DFT results

Interstitial H in Cu2ZnSiTe3S in Cm (in the growth that favours it most) was studied in r2SCAN with HSE06 band edges, where its ΔH_f (E_F = E_VBM + E_g/2) equals 1.49 eV.